With LDA, we obtain for MnCoS₃ (space group P2₁/m) (remark: doubtful: it includes the strain energy of another functional's geometry) an E_f of -0.82 eV/atom. With HSE06, we obtain for VFe3 (space group Pm-3n) (remark: doubtful: it includes the strain energy of another functional's geometry) an E_f of -0.08 eV/atom. Calculations on Ta2B (space group I4/mcm) with SCAN (remark: doubtful: it includes the strain energy of another functional's geometry) yield an E_f of -0.53 eV/atom. Calculations on CoIrAl2Cu2 (space group C2/m) with LDA (remark: doubtful: it includes the strain energy of another functional's geometry) yield an E_f of -0.26 eV/atom.